Computed values

regular Si-Si bond + H, near the SiO2/Si0.5Ge0.5(001) interface (Si0.5Ge0.5 strained to Si), 1.6 Å from interface 1 on the Si0.5Ge0.5 side by HISS (remark: one site in one model; a metastable level in HSE06; its depth differs with its charge; the same calculation in HSE06 missed its lab check) → Et − Ev (+1/0), Si0.5Ge0.5 0.55 eV, Et − Ev (0/-1), Si0.5Ge0.5 0.58 eV
hydrogen interstitial (H_i) in the vicinity of the interface between HfO2/SiO2 and Si0.5Ge0.5(001) coherently strained to silicon, 0.6 Å into the amorphous SiO2 from interface 1, the upper (001) face of Si0.5Ge0.5 against SiO2, bonded to 1 Ge + 1 Si at charge +1, bonded to 1 Si at charge -1 by HISS (remark: one site in one model; its rebonding leaves an atom further out short of a bond; its depth differs with its charge; the same calculation in HSE06 missed its lab check) → Et − Ev (+1/0), Si0.5Ge0.5 0.38 eV
N on Si's site near the interface of pseudomorphic Si0.5Ge0.5 on Si(001), 3.1 Å into the Si from interface 1 by TASK (remark: one site in one model; one charge is only metastable; the same calculation in HSE06 missed its lab check) → Et − Ev (+1/0), Si0.5Ge0.5 -0.34 eV